Simulation summary

[r2SCAN with HSE06 band edges] NbGa3/diamond(110) Schottky junction (remark: this method failed its lab check): ΦBn = 4.18 eV, ΦBp = 1.12 eV
[r²SCAN] HfSn/Si(111) Schottky junction: interfacial energy γ = 0.44 J/m2
[r2SCAN+rVV10] monolayer SnS on TaS2: unrelaxed separation energy per unit area = 0.443 J/m2, interlayer distance = 2.929 Å, contact work function = 6.107 eV, vacuum level with the sheet relative to that without it = -1.128 eV
[r2SCAN with HSE06 band edges] crystalline Pd3Pt/a-HfO2 interface, interfacial oxygen 7 nm⁻² (remark: a learned potential made the glass; doubtful): ΦBp = 1.417 eV
[r2SCAN+rVV10] Au(001) on MgCO3(10−14) (calcite structure) (remark: this method failed a lab check: a work of adhesion's change between two substrates): W_sep = 0.47 J/m2, work of adhesion (capped at twice the metal surface energy) = 0.47 J/m2, wetting angle θ = 132 degrees
[r2SCAN+rVV10] P-3m1 CaMg2N2(0001) on Pnma SnS(100): W_sep = 0.59 J/m2, smallest cross-interface atomic separation = 2.18 Å, interfacial dipole shift = -0.96 eV
[r2SCAN+rVV10 with HSE06 band edges] GaTe on BiOBr: band offset CBM(top layer) − CBM(bottom layer) = 1.311 eV
[r2SCAN+rVV10] ML phosphorene in contact with Pd(110): unrelaxed separation energy per unit area = 2.747 J/m2, interlayer distance = 1.802 Å, contact work function = 4.837 eV, vacuum level with the sheet relative to that without it = -0.169 eV
[r2SCAN+rVV10] ML MoTe2 in contact with W(110): unrelaxed separation energy per unit area = 1.524 J/m2, interlayer distance = 2.645 Å, contact work function = 5.101 eV, vacuum level with the sheet relative to that without it = -0.835 eV
[r2SCAN+rVV10] rhombohedral LaAlO3(0001)/K3Sb(0001) interface: W_sep = 0.73 J/m2, smallest cross-interface atomic separation = 2.71 Å, interfacial dipole shift = 0.22 eV
[HSE06 + spin-orbit coupling] GaAs/Al0.5625Ga0.4375As on GaAs(001): band offset CBM(second layer) − CBM(first layer) = 0.324 eV, band offset VBM(first layer) − VBM(second layer) = 0.328 eV, calculated band gap Eg of the first layer = 1.304 eV, calculated band gap Eg of the second layer = 1.956 eV
[r2SCAN with hybrid band edges] 4H-SiC with an a-La0.9Ti0.1O0.94N0.4 overlayer (remark: a learned potential made the glass; this method failed a lab check: barrier for electrons): band offset CBM(insulator) − CBM(semiconductor) = -0.209 eV
[r²SCAN] crystalline AlCr/a-ZrO2 interface, interfacial oxygen 2 nm⁻² (remark: a learned potential made the glass): vacuum work function of the separated metal slab = 4.449 eV, unrelaxed interfacial separation energy per unit area = 3.559 J/m2
[r2SCAN+rVV10] Al3Sc(111)–WSi2(110) interface: W_sep = 3.03 J/m2, work of adhesion (capped at twice the metal surface energy) = 3.00 J/m2, wetting angle θ = 0 degrees, interfacial distance = 2.19 Å
[r2SCAN+rVV10] CaB2O4(001)/InP(110) interface: W_sep = 0.43 J/m2, smallest cross-interface atomic separation = 2.22 Å, interfacial dipole shift = -0.79 eV
[r²SCAN] AgZn on 6H-SiC(000-1): interfacial energy γ = 1.70 J/m2
[r2SCAN+rVV10] Cr2AlC(10-10)/WSi2(101) interface: W_sep = 2.13 J/m2, smallest cross-interface atomic separation = 2.30 Å, contact potential difference Φ(film) − Φ(substrate) = -0.73 eV
[r2SCAN+rVV10] TiGe2(111)/LaSF(001) interface: smallest cross-interface atomic separation = 2.46 Å, interfacial dipole shift = -0.19 eV
[r2SCAN+rVV10] HfN(100)/ThO2(110) interface: smallest cross-interface atomic separation = 2.03 Å, interfacial dipole shift = 1.30 eV
[r2SCAN+rVV10 with HSE06 band edges] LaTe(100)/K2MgH4(001) (remark: this method failed a lab check: a barrier's change between two metals on one substrate): ΦBn = 1.97 eV, ΦBp = 2.64 eV
[r2SCAN with HSE06 band edges] crystalline TaTiC2/a-HfSiO4 interface, interfacial oxygen 7 nm⁻² (remark: a learned potential made the glass; doubtful): ΦBp = 4.598 eV
[r2SCAN+rVV10] Cd(0001)–Ti-ended TiB2(0001) interface: W_sep = 3.04 J/m2, work of adhesion (capped at twice the metal surface energy) = 0.92 J/m2, wetting angle θ = 0 degrees, interfacial distance = 2.40 Å
[r2SCAN with HSE06 band edges] Cu2As/ZnO(10-10) Schottky junction (remark: this method failed its lab check): ΦBn = 0.04 eV, ΦBp = 2.46 eV
[HSE06] InGaP2(100) [zincblende (110)]/CuInSe2(110) stack (remark: not checked against measurements): band offset VBM(film) − VBM(substrate) = -0.21 eV, band offset CBM(film) − CBM(substrate) = 0.85 eV
[r2SCAN+rVV10] Cu2SiS3(010)/TiO2(101) [I4_1/amd] interface: W_sep = 1.23 J/m2, smallest cross-interface atomic separation = 1.66 Å, interfacial dipole shift = 0.19 eV
[r2SCAN+rVV10] ZrAl3(001)/CoB(210) interface: W_sep = 4.18 J/m2, smallest cross-interface atomic separation = 2.19 Å, contact potential difference Φ(film) − Φ(substrate) = -1.14 eV
[r2SCAN+rVV10] Ru(0001)–KTaO3(110) interface: interfacial distance = 1.57 Å
[r2SCAN+rVV10] BeS(110)/Mg2Sn(110) interface: W_sep = 0.81 J/m2, smallest cross-interface atomic separation = 2.52 Å, interfacial dipole shift = 0.07 eV
[r2SCAN with hybrid band edges] GaN with an a-Hf0.8Si0.2O1.71N0.19 overlayer (remark: a learned potential made the glass): band offset VBM(semiconductor) − VBM(insulator) = 0.699 eV
[r2SCAN with HSE06 band edges] MoNi4/O-terminated diamond(111) Schottky junction (remark: this method failed its lab check): ΦBn = 3.51 eV, ΦBp = 1.79 eV
[r2SCAN+rVV10 with HSE06 band edges] F-43m SiGe(110) on R-3c LaAlO3(10-14): band offset VBM(film) − VBM(substrate) = 4.91 eV, band offset CBM(film) − CBM(substrate) = 0.67 eV
[r²SCAN] Zr in place of Ni at the interface of NiSi(001) on Si(001), 1.12×10¹⁴ per cm² (remark: another sort of site lies lower; the contact is strongly strained; an idealized interface; this method failed its lab check): ΔE (main interface site → interstitial site in Si interior) = 3.80 eV, solute energy measured from the principal interface site (substitutional for Ni, third NiSi atomic plane) = 0.00 eV, energy of the Ni-site substitutional defect in the fourth atomic layer on the NiSi side, relative to the primary interface site = 0.49 eV, site energy when replacing nickel in the interior of NiSi, with the main interface site taken as zero = 2.51 eV, site energy when replacing silicon in the interior of NiSi, with the main interface site taken as zero = 2.13 eV